SCAN gives Ca2Rh4AlSi3 [No. 115] a mean density of states in a window of roughly ±0.4 eV centred on EF of 0.395 states/eV per atom.